DFT results

Crystal & Space group & System & Theory & Remark & Result \\
\hline
TiRhSi & - & (100) film, thickness ≈ 12 Å, Ta substituted for the outermost Ti & HSE06 & - & calculated VBM–CBM gap 0.0 eV \\
tetragonal LaPd4Ag2 & #139 & neutral V_{La}, simulation box of 28 atoms & PBEsol & doubtful: the average over energy may be far from the value at the Fermi level itself, and can even change the other way & DOS within ~0.4 eV of E_F 0.517 states/eV per atom \\
FrAt & Pm-3m & - & PET-MAD-S 1.6 (machine-learned potential) & without LO-TO splitting & top zone-centre optical mode 32 cm-1 \\
CdPSe2S & C2/m & - & LDA+SOC & - & calculated minimum direct band gap 1.504 eV \\